Calculated properties

r2SCAN meta-GGA run on TiMoCu (space group P4/nmm, no. 129) finished: atomic volume = 14.5 A^3/atom
r2SCAN meta-GGA run on BaIr₂In₅ (space group Immm, no. 71) finished: atomic volume = 24.4 A^3/atom
r2SCAN meta-GGA run on HfAlGe (space group Cmcm) finished: atomic volume = 17.7 A^3/atom
r2SCAN+rVV10 run on La4IrPS2 (space group P2/m) finished: atomic volume = 26.5 A^3/atom